Q: What does r²SCAN+rVV10 shifted to the HSE06 gap give for RbCaNdCl6 (space group P-31c) (remark: 4f levels left out)?
A: The threshold energy for direct absorption of 1 per micrometer is 6.63 eV, the calculated E_onset − E_g is 0.03 eV, the threshold energy for direct absorption of 10 per micrometer is 6.71 eV, the direct-transition absorption coefficient α(589 nm) is 0.00 per μm and the maximum theoretical PV efficiency for a 0.5-micrometer-thick absorber (direct absorption only) is 0.0 %.

Task: estimate the r²SCAN shifted to the HSE06 gap result for LiTaSiO5 (space group P21/c).
Answer: threshold energy for direct absorption of 1 per micrometer 5.89 eV, calculated E_onset − E_g 0.36 eV, threshold energy for direct absorption of 10 per micrometer 6.11 eV, direct-transition absorption coefficient α(589 nm) 0.00 per μm and maximum theoretical PV efficiency for a 0.5-micrometer-thick absorber (direct absorption only) 0.0 %